DFT results

1. M'-GdTaO4, (010) surface, 16.4 Å thin film: HISS (remark: doubtful: the k-points may have missed a band edge, or a crossing of bands) computed energy band gap 6.5 eV
2. Na3LiC4N4 (Pm): HSE06 computed energy band gap 7.3 eV
3. IrNi5 (P-62m, No. 189), (10-10) surface, 3.8 Å thin film: PBEsol computed energy band gap 0.0 eV
4. TaW2Mo8 (C2/m), (110) surface, 4.1 Å film: PBEsol computed energy band gap 0.0 eV
5. K2NaH3Cl6 (C2/m): DD-r2SCANH computed energy band gap 9.1 eV
6. Au3Ag7 (C2/m), (001) surface, 14.3 Å film: HSE12s computed energy band gap 0.0 eV
7. CaNi2P4 (Fddd), (010) surface, 9.2 Å film: HISS computed energy band gap 0.0 eV
8. Cs2In2As2O (C2/m), (010) surface, 8.7 Å film: HSE06 computed energy band gap 1.5 eV
9. LaRhPdSi2 (I-4m2), (100) surface, 8.3 Å film: PBEsol computed energy band gap 0.0 eV
10. Hf2SeTe3 (Pm), sheet, 3 layers: r2SCAN+D3(BJ) computed energy band gap 0.0 eV
11. Ca2MgNi2 (Immm, No. 71), (100) surface, 10.3 Å thin film: r2SCAN computed energy band gap 0.0 eV
12. W3Se2S3Te (Cm, No. 8): HSE06+D3(BJ) computed energy band gap 1.4 eV
13. Fe4Co4SiGe3 (Pm): vdW-DF-cx computed energy band gap 0.0 eV
14. MnFe3Co (Cmmm, No. 65), (010) surface, 9.9 Å thin film: HISS computed energy band gap 0.0 eV
15. Pd2AuCuSn4 (P-3m1, No. 164), (11-20) surface, 10.3 Å thin film: HSE06 computed energy band gap 0.0 eV
16. SrAgCu (I-4m2, No. 119), (100) surface, 8.5 Å thin film: HSE06 computed energy band gap 0.0 eV